Simulation summary

amorphous SiO₂ network, reaction Si-O + NH3 → Si-NH2 + H-O of one molecule with one Si-O bond, lowest among the bonds of this kind examined | rev-vdW-DF2 on r2SCAN+rVV10 geometries (remark: barely checked against measurements; a learned potential made the glass; probably about 0.2 eV too low, to judge by coupled cluster on molecules) | transition-state energy (relative to the free gas and the empty glass) 0.31 eV
V atom occupying the Zr lattice site in an unsupported 1T-ZrSe₂ monolayer | HSE (remark: a shallow level, mostly set by the cell's size; depends on the cell's size; such values missed their lab check) | transition level above valence band (0/-1) 0.18 eV | transition level below conduction band (0/-1) 1.02 eV | transition level relative to the vacuum level (0/-1) -6.00 eV
CCHC(C)CH(C)O* → CCHC(C)CHO* + C* on Ru(10-11) | rev-vdW-DF2 (remark: not checked against measurements) | reaction energy (each species adsorbed separately) -1.04 eV
Si-terminated Mo₃Si(110) with C at the transition state for inward diffusion, 1.5 × 10¹⁴ C atoms/cm², between the preferred adsorption site and the preferred site up to 2.15 Å below the surface | rev-vdW-DF2 | largest displacement of a host atom 0.89 Å | strain energy of the host lattice 1.63 eV